Simulation summary

Ba3ZnIr2O9 (barium zinc iridium oxide) (P63/mmc); r2SCAN; net moment: 0.0 μB per atom
RbGd(SeO4)2 (C2/m); r2SCAN; net moment: 0.6 μB per atom
Ce2Cl5F2 (Cmmm); r2SCAN+U; net moment: 0.1 μB per atom
Ra2AmSbO6 (R-3m); r2SCAN; net moment: 0.6 μB per atom
Y2WCrC3 (yttrium tungsten chromium carbide) (Cm); r2SCAN; net moment: 0.1 μB per atom
La2CoRh3As4 (lanthanum cobalt rhodium arsenide) (P-4m2); r2SCAN; net moment: 0.0 μB per atom
Ca3EuV4O12 (Pm); r2SCAN+U; net moment: 0.3 μB per atom
LiPbNp2O8 (lithium lead neptunium oxide) (C2/m); r2SCAN; net moment: 0.1 μB per atom
intermetallic Sr2Ca3Zn2 (C2/m); r2SCAN; net moment: 0.1 μB per atom
Ba3NpN4 (barium neptunium nitride) (Pmn21); r2SCAN; net moment: 0.0 μB per atom
Cu2CoTeO6 (C2/c); r2SCAN+U; net moment: 0.1 μB per atom
NaHg2MnCl8 (sodium mercury manganese chloride) (P-1); r2SCAN+U+rVV10; net moment: 0.3 μB per atom
AgTi(SO4)2 (C2/m); r2SCAN+U; net moment: 0.0 μB per atom
BiCrSe3 (bismuth chromium selenide) (P21/m); r2SCAN+rVV10; net moment: 0.6 μB per atom
intermetallic LaFe2Al9 (I41/amd); r2SCAN; net moment: 0.0 μB per atom
intermetallic La8CoIrAu2 (P2/m); r2SCAN; net moment: 0.0 μB per atom
Cu2MnGeSe4 (Pmn21); r2SCAN; net moment: 0.0 μB per atom
tantalum(IV) selenide (Pm); r2SCAN+rVV10; net moment: 0.0 μB per atom
Ba5SrPd (Immm); r2SCAN; net moment: 0.0 μB per atom
C16H20MnN6O8 (P-1); r2SCAN+rVV10; net moment: 0.1 μB per atom
CdCrPuO6 (P-31c); r2SCAN+U; net moment: 0.4 μB per atom
Mn2Pd4GaSn (R-3m); r2SCAN; net moment: 1.1 μB per atom
Fr2TcCl6 (francium technetium chloride) (Fm-3m); r2SCAN+rVV10; net moment: 0.0 μB per atom
BaLa2CrN4 (barium lanthanum chromium nitride) (Cmcm); r2SCAN; net moment: 0.0 μB per atom